DFT results

compound, space group, system, functional, remark, result
YScV2Ge2, I4mm, -, r²SCAN, -, atomic volume 19 Å³/atom
defect chalcopyrite cadmium gallium telluride, I-4, -, "the study of doping limits (r2SCAN, against HSE06's band edges)", -, p-type dopability limit above the valence band edge 0.38 eV; n-type doping limit below the CBM 0.50 eV
antiperovskite MgCo3C, -, "double counting: fixed, bands: pbesol, kelvin: 600", PBEsol+DMFT at 600 K with a fixed double counting, -, "magnetic-ion character at the poorer band edge in DMFT, set to 0 if gapless or if a wide band determines the gap 0.00 %"
CuSiO3, Pbcm, -, r2SCAN+U, the magnetic order is undecided, magnetic moment per atom 0.0 μB per atom